Simulation summary

formula	system	functional	remark	ground-state IAO charge of C [e]
model 4 of a 4H-SiC slab with SiO2-covered polar surfaces	C atom (bonded to 1 H at 1.09 Å and 3 C at 1.63 to 1.65 Å; 1.5 Å from the defect's centre; 0.9 Å into the 4H-SiC from the interface at the Si face (0001) of 4H-SiC) at a regular C-C bond with added H (charge +1; 0.2 Å into the 4H-SiC from the interface at the Si face (0001) of 4H-SiC) in a stack	HSE06 hybrid DFT	one small model of the interface; the passivant doesn't stay bonded at the defect	-0.09